amorphous InGaZnO_x (In/Ga/Zn molar ratio 2/1/3), O atom (bonded to 2 Ga and 1 Zn; 3.74 Å from the defect) at an O vacancy holding one H (charge -1; as H on metal; the missing O was bonded to 1 In and 3 Zn; nearest metals In at 1.6 Å, Zn at 2.0 Å, Zn at 2.0 Å, Zn at 2.2 Å and Zn at 3.1 Å) | HSE06 on r²SCAN geometries (remark: such values missed their lab check; a learned potential made the glass; it may ionize in a larger cell; metals trap two of the electrons, and in HSE06 such forms are almost never as stable as charge +1) | quadrupole coupling C_Q of ¹⁷O 5.52 MHz
amorphous InGaZnO_x (In/Ga/Zn molar ratio 5/1/3), O atom (bonded to 2 In and 1 Zn at 2.07 to 2.15 Å), non-defective cell, melt-quench realization 5 | r²SCAN with semicore states (remark: such values missed their lab check; a learned potential made the glass) | quadrupole coupling C_Q of ¹⁷O 3.41 MHz
amorphous In-Ga-Zn oxide (In:Ga:Zn = 1:4:1), O atom (bonded to 1 In and 2 Ga; 3.73 Å from the defect) at interstitial H (charge -1; as a hydroxyl; nearest metals Ga at 2.4 Å, Zn at 2.5 Å, Ga at 2.8 Å, In at 2.8 Å and Zn at 3.0 Å) | r²SCAN (remark: such values missed their lab check; a learned potential made the glass; metals trap two of the electrons, and in HSE06 such forms are almost never as stable as charge +1) | quadrupole coupling C_Q of ¹⁷O 5.24 MHz | field-gradient asymmetry η 0.23
In2O3 in the amorphous phase, O atom (bonded to 4 In; 1.75 Å from the defect) at interstitial H (charge -1; as a hydroxyl; nearest metals In at 2.3 Å, In at 2.6 Å, In at 2.7 Å, In at 2.9 Å and In at 3.0 Å) | LAK on r²SCAN geometries (remark: such values missed their lab check; a learned potential made the glass; metals trap two of the electrons, and in HSE06 such forms are almost never as stable as charge +1; includes a lasting rearrangement of the glass) | quadrupole coupling C_Q of ¹⁷O -2.05 MHz
amorphous Ga-Zn-O with Ga:Zn = 5:1, O atom (bonded to 2 Ga and 1 Zn at 1.87 to 1.96 Å), non-defective cell, melt-quench realization 5 | LAK on r²SCAN geometries (remark: such values missed their lab check; a learned potential made the glass; the sign means little, as η is near 1) | quadrupole coupling C_Q of ¹⁷O -3.64 MHz
amorphous In-Zn-O with In:Zn = 1:1, O atom (bonded to 3 In and 1 Zn at 2.05 to 2.40 Å), non-defective cell, melt-quench realization 5 | r²SCAN with semicore states (remark: such values missed their lab check; a learned potential made the glass) | quadrupole coupling C_Q of ¹⁷O 3.82 MHz
amorphous In-Ga-Zn oxide (In:Ga:Zn = 1:1:4), O atom (bonded to 1 Ga and 3 Zn; 2.79 Å from the defect) at an O vacancy with one H 2.9 Å away (charge -1; as H on metal; the missing O was bonded to 4 Zn; the metals nearest to the vacant site are Zn at 1.1 Å, Zn at 1.6 Å, Zn at 2.2 Å, Zn at 3.2 Å and Zn at 3.3 Å) | HSE06 on r²SCAN geometries (remark: such values missed their lab check; a learned potential made the glass; metals trap two of the electrons, and in HSE06 such forms are almost never as stable as charge +1; includes a lasting rearrangement of the glass) | quadrupole coupling C_Q of ¹⁷O -1.00 MHz
amorphous InGaZnO_x (In/Ga/Zn molar ratio 4/1/1), O atom (bonded to 3 In; 3.71 Å from the defect) at an O vacancy with one H 4.2 Å away (charge -1; as H on metal; the missing O was bonded to 1 In and 2 Ga; the metals nearest to the vacant site are Zn at 1.7 Å, In at 1.8 Å, In at 2.3 Å, In at 2.4 Å and Ga at 3.5 Å) | r²SCAN (remark: such values missed their lab check; a learned potential made the glass; metals trap two of the electrons, and in HSE06 such forms are almost never as stable as charge +1) | quadrupole coupling C_Q of ¹⁷O 5.42 MHz | field-gradient asymmetry η 0.52
amorphous In-Ga-O with In:Ga = 3:1, O atom (bonded to 3 In; 3.63 Å from the defect) at an O vacancy (charge +2; the missing O was bonded to 3 In and 1 Ga; nearest metals In at 2.0 Å, In at 2.0 Å, Ga at 2.2 Å, In at 2.6 Å and Ga at 3.7 Å) | HSE06 on r²SCAN geometries (remark: such values missed their lab check; a learned potential made the glass; the sign means little, as η is near 1) | quadrupole coupling C_Q of ¹⁷O -3.20 MHz
amorphous In-Zn-O with In:Zn = 5:1, O atom (bonded to 2 In and 2 Zn at 1.89 to 2.45 Å), non-defective cell, melt-quench realization 6 | r²SCAN with semicore states (remark: such values missed their lab check; a learned potential made the glass) | quadrupole coupling C_Q of ¹⁷O 3.29 MHz
amorphous In-Ga-O with In:Ga = 1:1, O atom (bonded to 1 In and 2 Ga at 1.83 to 2.16 Å) (the lower in coupling of 2 such), non-defective cell, melt-quench realization 6 | LAK on r²SCAN geometries (remark: such values missed their lab check; a learned potential made the glass) | quadrupole coupling C_Q of ¹⁷O 4.87 MHz
amorphous In-Ga-O with In:Ga = 1:5, O atom (bonded to 1 In and 2 Ga; 3.01 Å from the defect) at an O vacancy holding one H (charge +1; as H on metal; the missing O was bonded to 4 Ga; nearest metals Ga at 1.9 Å, Ga at 2.1 Å, Ga at 2.5 Å, Ga at 2.7 Å and Ga at 3.0 Å) | HSE06 on r²SCAN geometries (remark: such values missed their lab check; a learned potential made the glass; the structure isn't a minimum in HSE06; includes a lasting rearrangement of the glass) | quadrupole coupling C_Q of ¹⁷O 5.45 MHz